Simulation summary

pristine Ru(0001), reaction SiH2(NEt2)2 → SiH2(NEt2)2* (between the inhibitors; SiH2(NEt2)2 = bis(diethylamino)silane) at a full inhibitor layer of (dimethylamino)trimethylsilane (bound by SiMe3(NMe2) → SiC5H14N* + ½ H2; 1.9 per nm²), in-plane cell area 1.57 nm²; optB88-vdW//r²SCAN+rVV10 (remark: not checked against measurements; other bonds change too; the inhibitors move aside, over an unknown barrier); reaction energy (from the separated reactants to the adsorbed products): -1.45 eV